DFT results

| formula | space group | system | method | remark | result | measured |
|---|---|---|---|---|---|---|
| In2O3 | No. 12 | - | DFT (r2SCAN) | - | formation energy per atom -1.76 eV/atom | In2O3 (C-M2O3 type, Ia-3): formation enthalpy = -926 kJ/mol (298 K) |
| ZrGa | Cmcm | (010) surface | DFT (r2SCAN) | - | work function φ 3.16 eV | - |
| Na3AuO2 | No. 136 | - | DFT (r2SCAN) | - | magnetization M 0.00 μB per atom | - |
| Cs2Mg3HfSe6 | No. 14 | - | r2SCAN+rVV10 | - | magnetization M 0.00 μB per atom | - |
| CsBeSi3P5 | No. 15 | - | DFT (r2SCAN) | - | bulk modulus K 55 GPa | - |
| Na2Sc24Sb6N21 | No. 162 | - | DFT (r2SCAN) | - | average volume per atom 14.2 Å^3/atom | - |
| Sr3Be2O3Te2 | No. 155 | - | hybrid DFT (HSE06) | - | calculated electronic band gap 3.31 eV | - |
| CoPd7(112) slab | No. 139 | - | RPBE | - | γ_surf 1.28 J m⁻² | - |
| GdY2Sc3O6(O2)3 | No. 1 | - | DFT (r2SCAN) | the magnetic order is undecided | magnetization M 0.39 μB per atom | - |
| Bi4TeI | P-3m1 | - | r2SCAN+rVV10 | - | G 13 GPa; elastic modulus 34 GPa | - |
| CaPdZnSi2 | No. 119 | - | DFT (r2SCAN) | - | formation energy per atom -0.61 eV/atom | - |
| Ba7SrBi4Rh3IrO20 | No. 1 | - | r2SCAN+rVV10 | - | G 42 GPa; elastic modulus 110 GPa | - |